{"compound": "H2O* + O* → 2 OH* on the Ru(10-15) surface", "method": "optB88-vdW//rev-vdW-DF2", "remark": "not checked against measurements", "reaction energy (each species adsorbed separately) [eV]": -0.46}
{"compound": "surface reaction CH3NCH(ads) + O(ads) → CH3NC(ads) + OH(ads) on Mo(321)", "method": "r2SCAN+rVV10//rev-vdW-DF2", "remark": "not checked against measurements", "reaction energy (each species adsorbed separately) [eV]": 0.39}